Calculated properties

compound & system & method & remark & result \\
\hline
amorphous InGaZnO4 (cooled at 3 K/ps) & O atom (bonded to 2 In, 1 Ga and 1 Zn at 1.87 to 2.29 Å), defect-free, quenched sample 8 & r2SCAN with semicore states & such values missed their lab check; a learned potential made the glass & oxygen-17 quadrupolar coupling C_Q -2.12 MHz \\
amorphous phase of In-Ga-Zn-O with 2:1:2 cation stoichiometry & O atom (bonded to 2 Ga and 1 Zn at 1.79 to 1.98 Å), defect-free, quenched sample 3 & HSE06 on r2SCAN geometries & such values missed their lab check; a learned potential made the glass & oxygen-17 quadrupolar coupling C_Q 2.84 MHz \\
amorphous In-Zn oxide (In:Zn = 1:1) & O atom (bonded to 1 In and 3 Zn; 2.87 Å from the defect) at interstitial H (charge -1; as H on metal; nearest metals Zn at 1.7 Å, In at 1.9 Å, Zn at 2.5 Å, Zn at 3.2 Å and In at 3.3 Å) & LAK on r2SCAN geometries & such values missed their lab check; a learned potential made the glass; usually not the lowest form at this charge & oxygen-17 quadrupolar coupling C_Q 2.52 MHz \\
amorphous phase of In-Ga-Zn-O with 3:1:2 cation stoichiometry & O atom (bonded to 1 Ga and 3 Zn; 2.96 Å from the defect) at an O vacancy (charge +2; the missing O was bonded to 1 In, 1 Ga and 2 Zn; nearest metals Zn at 2.6 Å, Zn at 2.9 Å, Ga at 3.1 Å, In at 3.1 Å and In at 3.4 Å) & DFT (r2SCAN) & such values missed their lab check; a learned potential made the glass; includes a lasting rearrangement of the glass & oxygen-17 quadrupolar coupling C_Q 3.27 MHz; η (EFG) 0.53 \\
gallium zinc oxide (amorphous, 5 Ga per 1 Zn) & O atom (bonded to 3 Ga; 2.41 Å from the defect) at an O vacancy (charge +2; the missing O was bonded to 2 Ga and 1 Zn; nearest metals Ga at 2.0 Å, Zn at 2.4 Å, Ga at 2.9 Å, Ga at 3.0 Å and Ga at 3.1 Å) & LAK on r2SCAN geometries & such values missed their lab check; a learned potential made the glass; includes a lasting rearrangement of the glass & oxygen-17 quadrupolar coupling C_Q 3.40 MHz \\
amorphous phase of In-Ga-Zn-O with 5:1:6 cation stoichiometry & O atom (bonded to 2 In and 2 Zn; 2.27 Å from the defect) at interstitial H (charge +1; as a hydroxyl; nearest metals Zn at 2.3 Å, Zn at 2.5 Å, In at 2.5 Å, In at 2.7 Å and In at 2.9 Å) & LAK on r2SCAN geometries & such values missed their lab check; a learned potential made the glass & oxygen-17 quadrupolar coupling C_Q -2.32 MHz \\
amorphous phase of In-Ga-Zn-O with 1:1:2 cation stoichiometry & O atom (bonded to 2 In, 1 Ga and 1 Zn; 3.23 Å from the defect) at interstitial H (charge -1; as a hydroxyl; nearest metals Ga at 2.5 Å, In at 2.7 Å, Ga at 2.8 Å, In at 3.0 Å and Zn at 3.1 Å) & DFT (r2SCAN) & such values missed their lab check; a learned potential made the glass; the structure isn't a minimum in HSE06; metals trap two of the electrons, and in HSE06 such forms are almost never as stable as charge +1; includes a lasting rearrangement of the glass & oxygen-17 quadrupolar coupling C_Q 1.04 MHz; η (EFG) 0.65 \\
amorphous phase of In-Ga-Zn-O with 1:3:2 cation stoichiometry & O atom (bonded to 2 Ga and 1 Zn at 1.82 to 2.00 Å) (the lower in coupling of 2 such), defect-free, quenched sample 7 & r2SCAN with semicore states & such values missed their lab check; a learned potential made the glass & oxygen-17 quadrupolar coupling C_Q 5.44 MHz \\
amorphous phase of In-Ga-Zn-O with 2:2:1 cation stoichiometry & O atom (bonded to 2 In and 1 Ga at 1.80 to 2.12 Å) (the lower in coupling of 2 such), defect-free, quenched sample 2 & r2SCAN with semicore states & such values missed their lab check; a learned potential made the glass & oxygen-17 quadrupolar coupling C_Q -3.73 MHz \\
amorphous phase of In-Ga-Zn-O with 1:2:1 cation stoichiometry & O atom (bonded to 2 Ga and 1 Zn; 3.95 Å from the defect) at an O vacancy (charge +2; the missing O was bonded to 1 In and 2 Ga; nearest metals In at 1.8 Å, Ga at 1.9 Å, Ga at 2.2 Å, Ga at 3.5 Å and Zn at 3.7 Å) & LAK on r2SCAN geometries & such values missed their lab check; a learned potential made the glass; includes a lasting rearrangement of the glass & oxygen-17 quadrupolar coupling C_Q 3.03 MHz \\
amorphous phase of In-Ga-Zn-O with 2:1:1 cation stoichiometry & O atom (bonded to 1 In and 2 Zn; 3.00 Å from the defect) at interstitial H (charge -1; as a hydroxyl; nearest metals Ga at 2.3 Å, Ga at 2.4 Å, Zn at 2.6 Å, Zn at 2.6 Å and Zn at 2.6 Å) & HSE06 on r2SCAN geometries & such values missed their lab check; a learned potential made the glass; it may ionize in a larger cell; metals trap two of the electrons, and in HSE06 such forms are almost never as stable as charge +1 & oxygen-17 quadrupolar coupling C_Q 3.04 MHz \\
amorphous phase of In-Ga-Zn-O with 1:4:1 cation stoichiometry & O atom (bonded to 1 In and 2 Ga; 2.83 Å from the defect) at an O vacancy (charge +2; the missing O was bonded to 1 In and 2 Ga; nearest metals Ga at 2.4 Å, In at 2.5 Å, Ga at 2.9 Å, Ga at 2.9 Å and Ga at 3.3 Å) & LAK on r2SCAN geometries & such values missed their lab check; a learned potential made the glass & oxygen-17 quadrupolar coupling C_Q 4.37 MHz \\